Computed values

| crystal | space group | system | method | remark | E_form [eV atom⁻¹] |
|---|---|---|---|---|---|
| Cd2MgSeTe3Zn | Pmm2, No. 25 | m/n superlattice, m = 2, n = 2 | GGA-PBE | - | -0.61 |
| Bi3La2SbY2 | P4/mmm, No. 123 | m/n superlattice, m = 1, n = 1 | PET-OMAD-S+D3(BJ) (machine-learned potential) | - | -0.93 |
| BiSbTe3 | - | sheet | DFT-LDA | doubtful: it includes the strain energy of another functional's geometry | -0.09 |
| HfSe2 | - | 2D slab | optB86b-vdW | doubtful: it includes the strain energy of another functional's geometry | -1.09 |
| TiWCo4Al2 | P4/mmm | 1 + 1 superlattice | GGA-PBEsol | doubtful: it includes the strain energy of another functional's geometry | -0.33 |
| PdPtSSeTe2 | Pm, No. 6 | m/n superlattice, m = 1, n = 1 | optB88-vdW | - | -0.29 |
| FeTeS | Pmn21 | - | MACE-MPA-0 (machine-learned potential) | doubtful: it relaxed to a cell whose proportions differ from the given one's by over 8% | -0.22 |
| Ag4GeLi2Sn | P4/nmm, No. 129 | m/n superlattice, m = 2, n = 2 | GGA-PBEsol | - | -0.22 |
| BaO4Sr | P4/mmm, No. 123 | m/n superlattice, m = 1, n = 1 | GGA-PBEsol | - | -1.94 |
| CHfW | P3m1, No. 156 | - | GGA-PBEsol | - | -0.47 |
| HgMg2PbSe4 | P3m1, No. 156 | m/n superlattice, m = 1, n = 1 | GGA-PBEsol | - | -0.70 |
| Mo6NbW | Pmmm, No. 47 | m/n superlattice, m = 1, n = 1 | PBE+SOC | doubtful: it includes the strain energy of another functional's geometry | -0.04 |
| Co4GeHf2Si | P4/mmm, No. 123 | m/n superlattice, m = 1, n = 1 | MACE-MPA-0 (machine-learned potential) | - | -0.38 |
| GaN2Sc | C2/m, No. 12 | - | GGA-PBEsol | - | -1.09 |
| SrGa2 | I41/amd | - | r²SCAN | - | -0.55 |
| cubic perovskite MgAgF3 | Pm-3m | - | GGA-PBE | - | -2.50 |